Computed values

HSE06 gives Bi4O5Se [C2/m] a theoretical VBM–CBM gap of 1.39 eV.
PBE predicts that RhH [Fm-3m] has a magnetization M of 0.22 Bohr magnetons per atom.
r2SCAN gives LuAgS2 [R-3m, rhombohedral] a bulk modulus K of 73 GPa.
r2SCAN predicts that CoGaV3Se8 [R3m, rhombohedral] has a formation energy of -0.79 eV per atom.